Computed values

| Crystal | Space group | System | Theory | Remark | Result |
|---|---|---|---|---|---|
| Rh3Sn4 | No. 166 | (10-11)-oriented surface, 7.0 Å thick film | r2SCAN | - | mean nearest-neighbour distance 2.642 Å; z_max − z_min of the slab's atomic positions 5.654 Å; shortest interatomic distance 2.609 Å |
| ScMn2Ga4 | I4/mmm | - | MACE-MPA-0 (machine-learned potential) | - | elastic constant C44 44.65 GPa; Voigt-Reuss-Hill Poisson ratio ν_VRH 0.215; polycrystalline P-wave velocity 4.814 km/s; isotropic aggregate V_S 2.902 km/s; Θ_D (elastic) 383.9 K |
| Pt2CuAl | P4/mmm | Hg substituting for Al, 1 in 8 | HSE06 | - | DOS within ~0.4 eV of E_F 0.182 states/eV per atom |
| CaCuIn | No. 157 | - | r2SCAN | - | DOS within ~0.4 eV of E_F 0.540 states/eV per atom |
| Co2PdAl3 | P4/mmm | (110) surface, 5.9 Å film | PBEsol | - | surface energy γ 2.17 J m⁻² |
| ScPtAl | Pnma | (001) surface, 11.3 Å film | HSE06 | doubtful: it includes the strain energy of another functional's geometry | surface energy γ 1.76 J m⁻² |
| Ti2TaNbC4 | I4/mmm | P substituting for C (next to 2 Nb, 2 Ta and 2 Ti), 1 in 16 | MS1 | doubtful: it includes the strain energy of another functional's geometry | energy of substitution 1.85 eV |
| La2OS2 | Ibam | neutral La interstitial, 30-atom cell, from the pure elements | rVV10 | doubtful: it includes the strain energy of another functional's geometry | defect formation energy 3.26 eV |
| Cd3SnS4 | P4/mmm | - | PBEsol | - | DOS within ~0.4 eV of E_F 0.138 states/eV per atom |
| rhombohedral KNbO3 | R3m | Y substituting for Nb, 1 in 7 | r2SCAN+D3(BJ)-ATM | - | energy of substitution 3.22 eV |
| Co5CuGa4 | P4/mmm | - | MACE-MPA-0 (machine-learned potential) | - | cell volume per atom 11.9 Å3/atom |
| ScTi2Fe3 | P4/mmm | - | r2SCAN | - | cell volume per atom 13.3 Å3/atom |
| CsCdAs | No. 129 | (100)-oriented surface, 11.5 Å thick film | HSE06 | - | computed energy band gap 0.77 eV |
| PtNi3GeSi3 | No. 146 | cobalt substitutional on platinum (CoPt), sublattice concentration 1/4 | HSE06 | - | energy of substitution 0.14 eV |
| TiMnIr2Co2Al2 | No. 115 | neutral cobalt-on-titanium antisite (CoTi), 32-site supercell, all Δμ = 0 relative to the elemental phases | MACE-MPA-0 (machine-learned potential) | - | defect formation energy 1.94 eV |
| YScO4 | No. 8 | - | LC-ωPBE | - | computed energy band gap 11.18 eV |
| MgBrAt | C2/m | sheet, 2 layers | HSEsol | - | computed lowest direct bandgap 3.664 eV; hole effective mass (harmonic mean over directions) 0.412 m0 |
| Mo3S3Se2Te | P3m1 | neutral Mo vacancy (next to 6 S), 36-atom cell | PBEsol+DMFT | - | long-time d-shell moment in the paramagnet (maximum over sites) 0.240 μB; largest instantaneous d-shell magnetic moment 1.755 μB |
| Ag2TcBr6 | - | sheet | r2SCAN | - | DOS within ~0.4 eV of E_F 0.845 states/eV per atom |
| MgB4 | Pnma | (001) surface, 11.1 Å film | r2SCAN | - | mean nearest-neighbour distance 1.816 Å; z_max − z_min of the slab's atomic positions 9.647 Å; shortest interatomic distance 1.624 Å |
| Ti2Co2Pd | P4/mbm | (101) surface, 9.3 Å film | MS-B86bl | doubtful: it includes the strain energy of another functional's geometry | surface energy γ 2.31 J m⁻² |
| Ba2AuS3 | C2/m | As substituting for Au, 1 in 5 | WC | - | DOS within ~0.4 eV of E_F 0.104 states/eV per atom |
| Ba4Ga2O | No. 11 | neutral gallium-site vacancy (VGa) (7-fold site), supercell of 28 atoms | HSE06 | - | DOS within ~0.4 eV of E_F 0.607 states/eV per atom |
| HgAuCu4Sb2S8 | No. 38 | - | LDA | - | computed energy band gap 0.00 eV |